Calculated properties

Task: estimate the r2SCAN+rVV10//rev-vdW-DF2 result for the elementary step MoOCl$_{3}$* → MoCl$_{3}$* + O* on H-covered Mo(110) with 10.7 preadsorbed H atoms per nm² (slab cell with a surface area of 1.12 nm²) (remark: the same calculation in rev-vdW-DF2 missed its lab check on clean surfaces' barriers).
Answer: apparent activation energy relative to the gas-phase reactant -4.28 eV and transition-state destabilisation relative to the clean surface, both energies referenced to the gas (positive = less stable) 0.92 eV

Task: estimate the RPBE//rev-vdW-DF2 result for the reaction Rh(EtCp)(CO)2* → Rh(CO)2* + (EtCp)* on Rh(111) precovered with 7.6 CO per nm² (slab cell with a surface area of 1.57 nm²) (remark: any barrier to entering the layer is left out; only an estimate, as no saddle converged).
Answer: apparent activation energy relative to the gas-phase reactant 1.85 eV

Q: What does RPBE//rev-vdW-DF2 give for the elementary step (CH$_{3}$)$_{3}$CNH$_{2}$* → CH$_{3}$C(CH$_{2}$)(CH$_{3}$)NH$_{2}$* + H* on Cl-covered Ir(111) with 6.8 preadsorbed Cl atoms per nm² (slab cell with a surface area of 1.03 nm²) (remark: any barrier to entering the layer is left out)?
A: The apparent activation energy relative to the gas-phase reactant is 1.13 eV.

Task: estimate the rev-vdW-DF2 result for RuCl₂(CO)₃* → RuCl₂(CO)₂* + CO* on Ru(0001) precovered with 13.8 Al atoms/nm² (1.02 nm² surface supercell) (remark: this method missed its lab check on clean surfaces' barriers; the surface itself rearranges; only an estimate, as no saddle converged).
Answer: apparent activation energy relative to the gas-phase reactant -2.27 eV and transition-state destabilisation relative to the clean surface, both energies referenced to the gas (positive = less stable) 2.36 eV